Calculated properties

hexagonal Al₂IrMg₄Pt (P6̄m2, No. 187) by r2SCAN → DOS within ~0.2 eV of EF 0.415 states/eV per atom
tetragonal Ga₂NiRh₃ (P4/mmm, No. 123) by HSE06 → net magnetization 0.3 Bohr magnetons per atom
monoclinic Hf₃S₈V (P2/m, No. 10), Nb dopant on a Hf site (site 1 of 3), sublattice concentration 1/6 by HSE03 → net spin magnetic moment per cell 3 Bohr magnetons, largest atomic spin magnetic moment 1.219 Bohr magnetons
kesterite CZGeS, In dopant on a Ge site, sublattice concentration 1/4 by PET-OMat-S (machine-learned potential) → substitutional energy -0.4 eV
rhombohedral AsCl₆Li₂Rb (R3̄, No. 148) by PBEsol → theoretical bandgap energy 3.5 eV
monoclinic HfMoSe₁₀Sn₃ (Cm, No. 8), isolated sheet, layer number N = 1 by TM (remark: doubtful) → vacuum work function 5.5 eV
TiPd2In (Fm-3m), Pt substituting for Pd, 1 in 16 by r2SCAN → DOS within ~0.4 eV of EF 0.713 states/eV per atom
cubic NP₃Sc₄ (Pm3̄m, No. 221) by HSE06 (remark: doubtful: it includes the strain energy of another functional's geometry) → formation energy per atom -1.5 eV per atom
monoclinic ordered InP₀.₄Sb₀.₆ (Cm, No. 8), Pb dopant on an In site (site 3 of 5), sublattice concentration 1/15 by r²SCANh → theoretical highest occupied to lowest unoccupied eigenvalue gap 0.000 eV
(1 0 0) tetragonal CdKNaS₄Sn surface (I4̄, No. 82), 13.9 Å thin film by PBEsol → IP 6.0 eV
hexagonal In₂RhY₆ (P6̄2m, No. 189), neutral Y vacancy (13-fold site), simulation box of 27 atoms by HSE06 → DOS within ~0.4 eV of EF 0.946 states/eV per atom
(1 0 0) tetragonal MnW₄ surface (I4/m, No. 87), 10.3 Å thin film by r2SCAN → net magnetization 0.6 Bohr magnetons per atom
tetragonal Ni₂VZn (P4/mmm, No. 123), Al dopant on a Zn site, sublattice concentration 1/8 by r2SCAN → a-axis length 2.571 Å, lattice constant c 7.015 Å, mean distance between the dopant and its 12 nearest neighbours 2.532 Å, relative variation of the volume per atom 0.085 %
(0 0 1) cubic IrSbTe surface (P2₁3, No. 198), 6.4 Å thin film by HSE06 → mean nearest-neighbour distance 2.572 Å, film thickness measured between the outermost atomic centers 4.716 Å, smallest interatomic separation 2.556 Å
ScCu2Si (Cmcm) by PBEsol → compression modulus 131 GPa
K3RbAuBr2Cl (Pm) by PBEsol → Hill shear modulus 7.47 GPa, Young's modulus (Voigt–Reuss–Hill average) 19.19 GPa, highest zone-center phonon frequency of the computed cell 140.4 1/cm, formation energy referenced to the P2/m phases of Rb₄AuBr₂Cl and K₄AuBr₂Cl 1.491 meV per atom, Poisson's ratio νH in the Hill approximation 0.285, polycrystalline longitudinal elastic wave velocity vl 2.670 km/s